YAu2 in I4/mmm, (001) surface, 17.9 Å film
functional: HSE06
remark: doubtful: it includes the strain energy of another functional's geometry
surface energy: 1.34 J m⁻²